* orthorhombic V<sub>3</sub>Fe<sub>4</sub>Ga [Pmmm]: DFT (LDA) (remark: doubtful: the run may have ended in a false, metastable or unconverged electronic or spin state) net magnetization 0.0 Bohr magnetons per atom
* CoO8Cl2 [R-3]: r²SCAN+rVV10 net magnetization 0.3 Bohr magnetons per atom
* tetragonal Ni<sub>3</sub>Fe (100) surface [P4/nmm], film thickness 6.1 Å: r²SCAN+rVV10 net magnetization 1.3 Bohr magnetons per atom
* NaHoS2 [R-3m], (10-10) surface, 4.5 Å film: DFT (PBEsol) (remark: not the ground state) net magnetization 1.0 Bohr magnetons per atom
* orthorhombic Co<sub>5</sub>NiGa<sub>6</sub> (010) surface [Cmmm], film thickness 6.0 Å: DFT (r2SCAN) net magnetization 0.3 Bohr magnetons per atom
* cubic MnSb<sub>2</sub> (001) surface [Pa-3], film thickness 12.9 Å: BEEF-vdW net magnetization 0.8 Bohr magnetons per atom
* monoclinic CoNi<sub>4</sub>Cu<sub>5</sub> (110) surface [C2/m], film thickness 10.1 Å: HISS net magnetization 0.6 Bohr magnetons per atom
* orthorhombic Fe<sub>3</sub>N<sub>2</sub> (001) surface [Pnma], film thickness 11.0 Å: HISS net magnetization 1.8 Bohr magnetons per atom